First-principles data

* B2 ErZn (Pm-3m): PBEsol+U+SOC total magnetic moment per atom 1.5 μB per atom
* Ir3CoSi2 (Pmc21, no. 26), (110) slab, 3.5-Å-thick slab: PBEsol total magnetic moment per atom 0.4 μB per atom
* Co2PtNi8 (C2/m, no. 12), (001) slab, 10.7-Å-thick slab: HISS (remark: doubtful: the cells may be in different spin or electronic states, so their differences needn't come from the stated change) total magnetic moment per atom 1.1 μB per atom
* MnVSb2O8 (Cmmm, no. 65): SOGGA total magnetic moment per atom 0.5 μB per atom
* Zr2NiZn3, (10-10)-oriented slab, around 9 Å in thickness, indices relative to the ordered structure's axes: PBEsol total magnetic moment per atom 0.2 μB per atom
* MoRu2, (0001) film, about 13 Å thick, with Fe for the outermost Ru: HSE12s total magnetic moment per atom 1.1 μB per atom
* UHg2 (P6/mmm, no. 191), (10-10) slab, 4.4-Å-thick slab: WC total magnetic moment per atom 1.3 μB per atom
* MoWVSnS8 (Cm, no. 8): rVV10 total magnetic moment per atom 0.1 μB per atom
* Ni5AuIn2 (I4/mmm, no. 139): HSE06 total magnetic moment per atom 0.4 μB per atom
* Ir2CoZn, (110)-oriented slab, ≈8-Å-thick layer: PBEsol total magnetic moment per atom 0.4 μB per atom
* Ni4Al, (001)-oriented slab, thickness ≈ 7 Å, Ga substituted for the outermost Al: PBEsol total magnetic moment per atom 0.2 μB per atom
* Fe3Ir (R-3m): HSE06 total magnetic moment per atom 2.4 μB per atom